DFT results

Compound, Space group, Functional, Remark, E_f [eV/atom]
Sc2AuIn, P4/mmm, PET-MAD-S 1.6 (machine-learned potential), -, -0.68
AgGaNi2, "I4/mmm, No. 139", RPA@r²SCAN, -, -0.10
Al2CoNi, "Cm, No. 8", r2SCAN, -, -0.46
CN2TaTi2, "Cm, No. 8", r2SCAN, -, -1.12
NiAg5, Cmmm, PET-OMat-S (machine-learned potential), -, 0.11
AlCuHfIr, "F-43m, No. 216", r2SCAN, -, -0.72
LiAlSi, F-43m, MS2, -, -0.24
ordered Sn0.2Si0.3Ge0.5, "R3m, No. 160", r²SCAN+rVV10, -, 0.08
Cd3ZnS4, Pmm2, WC, doubtful: it includes the strain energy of another functional's geometry, -0.67
Ca4OPSb, "I4mm, No. 107", rSCAN, doubtful: it includes the strain energy of another functional's geometry, -1.86
BaCu3Rh2, "P6/mmm, No. 191", PBEsol, -, 0.02
ordered Y3Sn0.5Ge0.5C, "Fm-3m, No. 225", r²SCAN-L, -, -0.70
ordered Mg0.5Cd0.5MoN2, "P-3m1, No. 164", RPA@r²SCAN, -, -0.45
GaGeSbSe, "P3m1, No. 156", r²SCAN+D3(BJ), -, -0.27
In3O8ScSr2, "Cm, No. 8", r2SCAN, -, -2.55
Li3VS3Se, R3m, r²SCAN+SOC, -, -1.24
Al4IrSi2Y, "P4/mmm, No. 123", LDA, -, -0.58
SrPb2O2Br2, C2/m, rVV10, -, -1.79
HgMg2Sn, "Fm-3m, No. 225", LDA, -, -0.24
Al3Cd3O2SSb3, "Cm, No. 8", r2SCAN, -, -0.75
FeGa2Mn, "Fm-3m, No. 225", r2SCAN, -, -0.04
ZrSn2Se6, C2/m, MACE-MPA-0 (machine-learned potential), doubtful: it includes the strain energy of another functional's geometry, -0.63
AuCaSi, "P-6m2, No. 187", LDA, doubtful: it relaxed to a cell whose proportions differ from the given one's by over 8%, -0.74
CsLi2F3, I4/mmm, HSE06, -, -2.88